Simulation summary

formula & functional & remark & result \\
\hline
diffusion of nitrogen in bulk ruthenium & RPBE & the same calculation in r2SCAN missed its lab check & E$_{a}$ (diffusion, incl. any defect formation) 0.88 eV \\
grain boundary diffusion of Sb along the Σ5 (210)[001] symmetric tilt grain boundary in fcc Rh & DFT (r2SCAN) & this method missed its lab check & activation enthalpy of diffusion in the [001] direction, including any defect formation enthalpy 1.98 eV; activation enthalpy of diffusion in the [1$\bar{2}$0] direction, including any defect formation enthalpy 2.58 eV; change in diffusion activation energy from bulk to boundary (direction of lowest activation energy) -1.38 eV; effective boundary activation energy with segregation, Q$_{gb}$ + E$_{seg}$, minus the bulk activation energy (lowest-Q direction) -2.13 eV \\
grain boundary diffusion of N along the Σ7 (321)[$\bar{1}$11] symmetric tilt boundary in fcc Ir & DFT-PBEsol & the same calculation in r2SCAN missed its lab check & activation enthalpy of diffusion in the [$\bar{1}$11] direction, including any defect formation enthalpy 0.90 eV; activation enthalpy of diffusion in the [1$\bar{4}$5] direction, including any defect formation enthalpy 1.14 eV; change in diffusion activation energy from bulk to boundary (direction of lowest activation energy) -1.21 eV; effective boundary activation energy with segregation, Q$_{gb}$ + E$_{seg}$, minus the bulk activation energy (lowest-Q direction) -2.47 eV \\